When Ga on As's site near the interface of HfO2 on GaAs(110) (7.3 Å into the GaAs from interface 1, the upper (110) face of GaAs against HfO2, at a site bonded to 4 Ga) is calculated with HSE (remark: one site in one model; shallow levels aren't counted), the lowest-energy charge state with the Fermi level at the GaAs valence band edge is 0.00 e and the equilibrium charge state with E<sub>F</sub> at the conduction band edge of GaAs is -2 e.